DFT results

Within HSE06 band edges on the r2SCAN+rVV10 line-up, a shorted capacitor of wurtzite Al0.67Sc0.33N (0001) between Mo(110) electrodes (8 cation planes thick, ordered alloy with zigzag chains of the rarer cation, bcc Mo strained to fit the film, abrupt single-domain model, with 1 N removed and 1 O added for each outermost cation at its top interface, polarized toward the top interface) (remark: this method missed its lab check) is found to have an electron Schottky barrier height with polarization pointing away from the interface of 1.20 eV, an electron barrier height for polarization directed toward the interface of 1.23 eV, a hole Schottky barrier height with polarization pointing away from the interface of 2.91 eV and a hole SBH at the interface on the head side of the polarization vector of 2.88 eV.
V dopant at the coincident-lattice interphase boundary between Cu(111) and body-centred cubic Ta(110) (minimum-energy site, one solute / 0.78 nm², 14:10 surface supercell match, θ = 10.2°, Ta strains 3.1% and -2.7%) was studied in r2SCAN (remark: an idealized interface, with no sites tried inside the Ta), where its solute-to-nearest-Cu distance for the V solute equals 2.53 Å, its solute-to-nearest-Ta distance for the V solute equals 2.58 Å, its Bader charge of the vanadium solute equals 0.79 e, its Hirshfeld magnetic moment on the V solute atom equals 1.77 μB and its Voronoi atomic volume of segregated V equals 13.6 Å³.
Within r2SCAN, an additional N atom in a-TiN (for 50% equilibrium filling of the most stable site under ideal N2 gas, averaged over the simulated samples) (remark: not checked against measurements; a most stable site has a host atom moved to another place, and a lower one may have been missed; a learned potential made the glass) is found to have a log₁₀[p_gas(25 °C)/bar] of -71.9, a log₁₀[p_gas(100 °C)/bar] of -55.6 and a log₁₀[p_gas(400 °C)/bar] of -26.9.
the step cyclo[CH(SiH)CHCHCHCH]* → (C5H5)* + SiH* on Mo/Si-terminated tetragonal MoSi2(110) was studied in RPBE//rev-vdW-DF2 (remark: not checked against measurements), where its reaction energy for separately adsorbed reactants and products equals 0.00 eV.
Co at a substitutional site in diamond-cubic Ge (at the measured lattice, charge -1, spin 1, about C3v symmetry, nucleus: Co with 4 Ge at 2.36 to 2.39 Å, part of the defect and with the most spin) was studied in DD-PBE0 on HSE06 geometries (remark: not checked against measurements; a mean over unlike nuclei or directions; sensitive to the k-mesh; rough, as it's sensitive to the k-mesh), where its ⁵⁹Co nuclear quadrupole coupling constant equals 31.7 MHz.
Within rev-vdW-DF2//r2SCAN+rVV10, the reaction HCl(g) → Cl(surface) + 1/2 H2(g) on rearranged form of bare β-Si3N4(0001), after adsorbing 2.7 Cl per nm² (1.50 nm² cell) (remark: not checked against measurements; a rebuilt layer, which a real surface needn't reach; its edge-sharing tetrahedra may be unusually reactive) is found to have an average reaction energy from zero to this coverage of -1.24 eV.
Within r2SCAN+rVV10, silicon-doped tetragonal-phase Hf0.75Zr0.25O2 (P42/nmc), doping level 6.25% of cation sites (zero stress, one Hf23Zr7Si2O64 special quasirandom structure (SQS)) (remark: not checked against measurements; the tetragonal cell is distorted, and is tetragonal only on average) is found to have a shortest axis of the pseudocubic unit cell of 5.036 Å, an intermediate axis length of the pseudocubic unit cell of 5.048 Å and a longest edge of the pseudocubic cell of 5.195 Å.
The band of the Si-O stretch of OH bonded to Si (one mode per cell) at the reacting site after the step O-H* + (O)2Hf(NEtMe)2* → (O)3Hf(NEtMe)* + HNEtMe (earlier: Hf(NEtMe)4 binds at O-H and loses NEtMe as HNEtMe, then the grafted group loses NEtMe as HNEtMe to another O-H) on a-SiO2 (4.1 OH/nm²) (supercell cross-section 1.5 nm²) was studied in r2SCAN+rVV10 (remark: such values missed their lab check in r2SCAN+rVV10; one small patch, and a learned potential made the glass; the product may have lower forms), where its harmonic frequency equals 1027 cm^-1 and its ω_harm (D in place of H) equals 999 cm^-1.